DFT results

Formula; Space group; Case; Theory; Remark; Formation enthalpy [eV per atom]; experiment
AlFe2; I4/mmm; -; SevenNet-l3i5 (machine-learned potential); -; -0.31; -
InPd6Gd2; P-3m1; -; HSE06; -; -0.87; -
LaPd4Sn2; I4/mcm; -; HSE06; doubtful: it includes the strain energy of another functional's geometry; -0.91; -
ZnNiPt2; I4/mmm; -; MACE-MPA-0 (machine-learned potential); -; -0.31; -
Ni5Pt6Mn; P2/m; -; MACE-MPA-0 (machine-learned potential); -; -0.17; -
Ru3OsTi4Hf8; I4/mmm; -; r2SCAN; -; -0.37; -
Cd3ZnMgSTe4; Cc; -; vdW-DF2; doubtful: it includes the strain energy of another functional's geometry; -0.61; -
PdPt2Ge4; R-3m; -; PET-MAD-S 1.6 (machine-learned potential); -; -0.35; -
NiTaTe2; Pmna; sheet, 1 layer; PET-OMat-S (machine-learned potential); doubtful: it includes the strain energy of another functional's geometry; -0.38; -
CaCs4F5; I4/m; -; GAM; doubtful: it includes the strain energy of another functional's geometry; -2.74; -
CoFeSc4Si2Ge2; Cm; -; LDA; doubtful: it includes the strain energy of another functional's geometry; -0.90; -
Mg3N2; Ia-3; -; HSE06; -; -0.78; formation enthalpy = -461.1 kJ/mol, or -0.9558 eV/atom (298 K)
W2Nb; Cmmm; -; HSE06; doubtful: it includes the strain energy of another functional's geometry; -0.06; -
Ti3Ni4Ge2Sn2; Immm; -; vdW-DF-cx; doubtful: it includes the strain energy of another functional's geometry; -0.36; -
V5Si; Cmmm; -; optB88-vdW; doubtful: it includes the strain energy of another functional's geometry; -0.21; -
GaCoMn; I4mm; -; HSE06; doubtful: it includes the strain energy of another functional's geometry; -0.21; -